DFT results

Task: estimate the r2SCAN meta-GGA result for Ni2AgCuIn8 (P422).
Answer: B_0 78 GPa